First-principles data

Q: What does HSE06 give for the C-Ca pair (C(N)–Ca(Al)) in aluminum nitride (charge +1, spin 1/2, about Cs symmetry, nucleus: Al with 4 N at 1.86 to 1.94 Å, 1.94 Å from the atom with the most spin) (remark: this charge is never the stable one; the isotropic part lacks core polarization)?
A: The isotropic ²⁷Al hyperfine coupling a is -22.1 MHz and the axial ²⁷Al hyperfine coupling b (A∥ = a + 2b) is 0.94 MHz.

Task: estimate the HSE06 result for La on Al's site next to a vacancy of O in alpha-Al2O3 (R-3c) (charge +1, spin 1/2, about C1 symmetry, nucleus: Al with 5 O at 1.74 to 1.98 Å, 3.86 Å from the atom with the most spin) (remark: the isotropic part lacks core polarization).
Answer: isotropic ²⁷Al hyperfine coupling a 24.4 MHz and axial ²⁷Al hyperfine coupling b (A∥ = a + 2b) 3.94 MHz